First-principles data

[r²SCAN] (110) Li7 Sb1 Te2 surface (space group Imm2, orthorhombic): surface energy = 0.3 J/m2
[r²SCAN] Cs2NbVS5 (space group Cm): formation energy = -1.3 eV/atom